Formula & Symmetry & System & Theory & Remark & Result \\
\hline
a-AlOF & - & ligand transfer F* + SnCl4 → Cl* + SnFCl3, which hands Cl to a top Al atom (originally bonded to 4 F and 2 O), 1.39 nm² surface cell & r2SCAN+rVV10 & one site of one small amorphous model; the starting site has a lower form & equilibrium length of the newly formed Cl-Al bond in the optimized product structure 2.60 angstrom \\
a-GaZnO (Ga:Zn = 1:2) & - & O atom (of a hydroxyl; neighbours Zn at 1.87 Å (which has 4 O), Zn at 1.93 Å (4 O); H at 0.972 Å; 0.97 Å from the defect) at interstitial H (charge +1; as a hydroxyl; nearest metals Zn at 2.4 Å, Zn at 2.5 Å, Ga at 2.6 Å, Zn at 2.7 Å and Ga at 3.4 Å), broadening of 1 eV, energy axis shifted so the ZnO peak matches experiment & r2SCAN with a full core hole & such values missed their lab check; a learned potential made the glass; includes a lasting rearrangement of the glass & leading-edge position of the O K-edge XAS at σ$_{abs}$ = 0.25 Mb 533.57 eV; O K-edge absorption centroid position in the 528–548 eV window 539.57 eV; O K-edge XAS peak position (only peak) 537.9 eV \\
SiH$_2$I$_2$ on the fluorinated anatase TiO$_2$(101) surface, terminal F 5.2 nm⁻², bridging F 5.2 nm⁻² & - & non-dissociative adsorption, θ = 0.86 nm⁻² & ωB97M-V//r2SCAN+rVV10 & not checked against measurements; at best metastable, as a reacted form is lower in r2SCAN+rVV10 & ΔE$_{ads}$ (negative means binding) -0.47 eV \\
HfZrO4 & Pc & Y on Zr's site next to a vacancy of O, on the O site with 1 Hf + 2 Zr neighbours at a mean 2.11 Å, net spin 1 μB at charge -2 and 0 μB at charge -3 & HSE06 & one charge is never the lowest (negative U); the pair isn't bound at some charges & ε(2−/3−) − E$_v$ 5.24 eV; E$_c$ − ε(2−/3−) 0.38 eV \\
acacH* → acac* + H* on Co/Si-terminated CoSi$_2$(110) & - & Hacac: acetylacetone (enol), acac: acetylacetonate & r2SCAN+rVV10//rev-vdW-DF2 & the same calculation in rev-vdW-DF2 missed its lab check & forward activation barrier from the adsorbed reactant 0.58 eV; E$_{TS}$ relative to the gas-phase reactant -1.32 eV \\
interstitial H in a non-crystalline In-Ga-Zn mixed oxide (In:Ga:Zn = 1:3:2 by moles of metal) & - & realization no. 3 of the 168-atom cell & HSE06 + transition-state theory with r2SCAN prefactors & a learned potential made the glass; the activation energy is too high, to judge by measurements & log10 of the defect diffusion coefficient in cm²/s at 100 °C, with the Fermi level at the CBM and trapping at charge -1 -23.0 \\
defect complex V_O + 2 H near the heterointerface of a monoclinic HfO$_2$(001) film on amorphous SiO$_2$ & - & m-HfO$_2$ side of interface 1, defect-interface separation 0.7 Å & HSE06 & one site in one model; the passivant doesn't stay bonded at the defect; its depth differs with its charge & total spin magnetic moment (q = +3) 1 μB; largest Hirshfeld atomic magnetic moment, on Hf, in charge state +3 0.37 μB \\
gallium nitride & - & Li-on-Ga substitution paired with a Li interstitial defect, charge +1, spin 1, about Cs symmetry, nucleus: N with 3 Ga at 1.94 to 1.98 Å and 1 Li at 1.96 Å, with the most spin, mean of 2 alike & HSE06 & - & isotropic part of the nitrogen-14 hyperfine tensor 12.6 MHz; axial part b of the ¹⁴N hyperfine interaction (A∥ = a$_{iso}$ + 2b) 18.0 MHz; ¹⁴N NQCC 4.34 MHz; EFG asymmetry parameter η 0.05; net spin within the atom's Voronoi cell 0.764 electrons; integrated s spin density inside the atomic PAW sphere 0.019 electrons \\
diamond-cubic Ge & Fd-3m & Si on Ge's site next to interstitial H, at the measured lattice, charge 0, spin 1/2, about C3v symmetry & DD-PBE0 on HSE06 geometries & this charge is never the stable one; probably depends on the cell's size & sum of Ge atomic spin populations 0.87 electrons; sum of H atomic spin populations 0.05 electrons; sum of Si atomic spin populations 0.08 electrons \\
3C-silicon carbide & - & I-on-C substitution, q = +1, n$_{def}$ = 1 × 10²⁰ cm⁻³, no scattering by free carriers & PBEsol (partly with r2SCAN force constants) + T-matrix and Boltzmann transport & the same calculation in r2SCAN missed its lab check on dopants that give free carriers; from a small supercell, whose images affect the defect strongly & mean phonon-defect scattering rate τ⁻¹ at 2 THz from the mass perturbation V$_M$ alone 1.8 ns⁻¹; mean phonon-defect scattering rate τ⁻¹ at 3 THz from the mass perturbation V$_M$ alone 16 ns⁻¹; mean phonon-defect scattering rate τ⁻¹ at 4 THz from the mass perturbation V$_M$ alone 170 ns⁻¹; mean phonon-defect scattering rate τ⁻¹ at 6 THz from the mass perturbation V$_M$ alone 190 ns⁻¹; mean phonon-defect scattering rate τ⁻¹ at 8 THz from the mass perturbation V$_M$ alone 74 ns⁻¹; mean phonon-defect scattering rate τ⁻¹ at 12 THz from the mass perturbation V$_M$ alone 88 ns⁻¹ \\
amorphous In-Ga-Zn-O (In:Ga:Zn = 4:1:1) & - & O atom (bonded to 1 In, 2 Ga and 1 Zn; 3.05 Å from the defect) at an O vacancy with one H 3.5 Å away (charge -1; as H on metal; the missing O was bonded to 2 In and 1 Ga; the metals nearest to the vacant site are In at 1.7 Å, In at 1.8 Å, In at 2.1 Å, In at 3.0 Å and In at 3.6 Å) & HSE06 on r2SCAN geometries & such values missed their lab check; a learned potential made the glass; it may ionize in a larger cell; metals trap two of the electrons, and in HSE06 such forms are almost never as stable as charge +1 & nuclear quadrupole coupling constant C_Q of ¹⁷O 4.81 MHz \\
gallium arsenide & - & Ga antisite on the As site paired with a Si-on-As substitution, charge +1, spin 1, about Cs symmetry, nucleus: As with 4 Ga at 2.43 to 2.47 Å, 4.03 Å from the atom with the most spin, mean of 2 alike & HSE06 & the ground state is unsure; the isotropic part lacks core polarization; in a test radical the isotropic part was over 25% off the all-electron value & ⁷⁵As isotropic hyperfine coupling constant a$_{iso}$ 12.2 MHz; ⁷⁵As anisotropic HFCC (A∥ − A$_{iso}$)/2 9.07 MHz \\
dissociation of adsorbed Hf(CH$_3$) into adsorbed Hf and adsorbed CH$_3$ on Si-terminated HfSi(210) (axes b < c < a) & - & - & optB88-vdW//rev-vdW-DF2 & the same calculation in rev-vdW-DF2 missed its lab check & forward activation barrier from the adsorbed reactant 1.37 eV \\
zinc selenide & - & Se-site vacancy paired with a Se-site vacancy, charge +2, atom: Zn with 3 Se at 2.36 to 2.38 Å, 3.1 Å from the defect & r2SCAN & - & net Bader charge on Zn in the ground state 0.77 e; defect-induced change in the Bader charge on zinc -0.03 e \\
tungsten & Pm$\bar{3}$n, No. 223 & vacancy-mediated migration of Ga, on the W sublattice, in a pair with one W vacancy & optB86b-vdW on r2SCAN geometries & the same calculation in r2SCAN missed its lab check on differences between solutes & activation energy of diffusion with equilibrium vacancies 6.12 eV; activation energy of diffusion at a fixed vacancy concentration 2.51 eV \\
amorphous In-Ga-Zn-O (In:Ga:Zn = 1:4:1) & - & O atom (bonded to 2 Ga; to 3 Ga without the defect; 2.44 Å from the defect) at an O vacancy holding one H (charge -1; as H on metal; the missing O was bonded to 3 Ga and 1 Zn; nearest metals Ga at 1.5 Å, Ga at 1.8 Å, Zn at 2.2 Å, Ga at 2.4 Å and Zn at 3.4 Å) & r2SCAN & not checked against measurements; a learned potential made the glass; it may ionize in a larger cell; metals trap two of the electrons, and in HSE06 such forms are almost never as stable as charge +1; without the cell's charged background, about 0.2 eV higher per unit of positive charge; with the core hole its sign may differ & initial-state O 1s core-level shift (CLS) from the mean O binding energy in the defect-free film -0.32 eV; initial-state chemical shift of the O 1s XPS binding energy from the same atom's defect-free value -0.18 eV \\
amorphous In-Ga-Zn-O (In:Ga:Zn = 2:1:2) & - & Zn atom (bonded to 5 O; to 4 O without the defect; 3.31 Å from the defect) at an O vacancy with one H 3.2 Å away (charge -1; as H on metal; the missing O was bonded to 1 In, 1 Ga and 2 Zn; the metals nearest to the vacant site are Ga at 1.5 Å, In at 1.9 Å, Zn at 2.2 Å, In at 3.0 Å and In at 3.6 Å) & r2SCAN & not checked against measurements; a learned potential made the glass; metals trap two of the electrons, and in HSE06 such forms are almost never as stable as charge +1; without the cell's charged background, about 0.2 eV higher per unit of positive charge; with the core hole its sign may differ & initial-state Zn 1s core-level shift (CLS) from the mean Zn binding energy in the defect-free film -0.36 eV; initial-state chemical shift of the Zn 1s XPS binding energy from the same atom's defect-free value -0.30 eV \\
bare monoclinic HfO2(-111) & - & reaction AlMe2Cl → AlMeCl* + Me* (dissociative adsorption), 1.31 nm² cell & r2SCAN+rVV10 & other bonds change too & theoretical thin-slab band gap including surface states at the transition state 3.65 eV; theoretical band gap E$_g$ of the thin slab with its surface states in the product-adsorbed configuration 3.28 eV \\
the reaction SiHCl3* → SiCl3* + H* on Si-terminated PtSi(011) (axes b < a < c) precovered with 6.3 Cl per nm² & - & 1.58 nm² cell & RPBE//rev-vdW-DF2 & the surface itself rearranges & E$_{TS}$ relative to the gas-phase reactant 2.62 eV \\
rutile tin dioxide & P4$_2$/mnm, No. 136 & Ru-on-Sn substitution, charge +1, spin 3/2, about D2h symmetry, nucleus: Ru with 6 O at 1.95 to 1.98 Å, part of the defect and with the most spin & DD-PBE0 on HSE06 geometries & transition-metal guests' couplings missed their lab check; the orbital term is left out, and may be large & isotropic hyperfine coupling constant a$_{iso}$ for ruthenium-101 69.0 MHz; axial component b of the ¹⁰¹Ru hyperfine tensor (A∥ = A$_{iso}$ + 2b) -1.48 MHz \\
Pt diffusion along the coincidence interface of Cu(111) with bcc Ta(110) & - & commensurate 14:10 supercell, rotated 10.2°, with Ta strained 3.1%/-2.7% & r2SCAN & this method missed its lab check; an idealized interface; may depend on the cell's width & E$_m$ of the Pt–vacancy complex on Cu sites, ∥ [$\bar{1}$01] 1.26 eV; E$_m$ of the Pt–vacancy complex on Cu sites, ∥ [1$\bar{2}$1] 1.26 eV \\
an O vacancy near the interface of SiO2 on the polar faces of GaN & - & 1.8 Å into the amorphous SiO2 from interface 2, the N face, (000-1), of GaN against SiO2, total charge +1, reaction: H in the O vacancy → the vacancy + H on a nearby anion & r2SCAN & one path at one site in one model; only H's modes are counted; not checked against measurements & zero-point energy correction to the forward activation energy, with hydrogen -0.087 eV; ΔZPE of the forward barrier for D -0.062 eV; zero-point energy correction to the reverse barrier for hydrogen -0.170 eV; zero-point vibrational energy correction to the reverse activation barrier, deuterium isotope -0.120 eV; change in reaction energy due to zero-point energy, for hydrogen 0.083 eV; ΔE$_{ZPE}$ (reaction, D) 0.059 eV \\
hydroxylated monoclinic ZrO$_2$ ($\bar{1}$11) facet with 4.5 μ-OH groups per nm² & - & C atom (bonded to H and 2 N; C-N 1.33 to 1.35 Å) of intact adsorbed 1,2,4-triazole, adsorbed at an areal density of 0.75/nm² & r2SCAN ΔSCF on r2SCAN+rVV10 geometries & not checked against measurements & core-level C 1s binding-energy shift (relative to C bonded to H and 2 N in gaseous triazole, 1.32 and 1.36 Å from its heavy neighbours) -0.80 eV; initial-state part of the C 1s shift (relative to C bonded to H and 2 N in gaseous triazole, 1.32 and 1.36 Å from its heavy neighbours) 0.56 eV; final-state (screening) part of the C 1s shift (relative to C bonded to H and 2 N in gaseous triazole, 1.32 and 1.36 Å from its heavy neighbours) -1.36 eV \\
splitting of surface-bound SiHF$_3$ into surface-bound SiHF$_2$ and one fluorine adatom on the molybdenum/silicon-terminated (110) face of tetragonal MoSi$_2$ & - & - & RPBE//rev-vdW-DF2 & it probably has a faster way to split & forward activation barrier from the adsorbed reactant 1.25 eV; E$_{TS}$ relative to the gas-phase reactant 0.74 eV \\